Crystal & Case & Theory & Remark & Electric quadrupole coupling constant C_Q of the O-17 nucleus [MHz] \\
\hline
amorphous InGaZnO$_4$ quenched at 270 K/ps & O atom (bonded to 1 Ga and 3 Zn; 1.71 Å from the defect) at interstitial H (charge +1; as a hydroxyl; nearest metals Ga at 2.3 Å, Zn at 2.5 Å, Zn at 2.6 Å, Ga at 2.6 Å and Zn at 2.8 Å) & HSE06 on r²SCAN geometries & such values missed their lab check; a learned potential made the glass; includes a lasting rearrangement of the glass & -1.66 \\